Computed values

Q: What does DFT-r2SCAN give for Y3Rh2In4 in P-6?
A: The nearest-neighbour bond length d(Rh–In) is 2.76 Å, the nearest-neighbour bond length d(Y–Rh) is 2.91 Å and the distance between nearest indium atoms is 2.97 Å.

Q: What does r2SCAN+rVV10 give for Rb3LiU2Se6 (rubidium lithium uranium selenide) in C2/m?
A: The nearest-neighbour bond length d(U–Se) is 2.84 Å, the nearest-neighbour bond length d(Li–Se) is 2.94 Å and the nearest-neighbour bond length d(Rb–Se) is 3.37 Å.

Q: What does DFT-r2SCAN give for intermetallic Pd2TiSn in I4/mmm?
A: The nearest-neighbour bond length d(Pd–Sn) is 2.79 Å and the nearest-neighbour bond length d(Pd–Ti) is 2.79 Å.

Q: What does DFT-r2SCAN give for Ba8RhPd2Pt in Cmmm?
A: The nearest-neighbour bond length d(Ba–Rh) is 3.08 Å, the nearest-neighbour bond length d(Ba–Pt) is 3.15 Å and the nearest-neighbour bond length d(Ba–Pd) is 3.16 Å.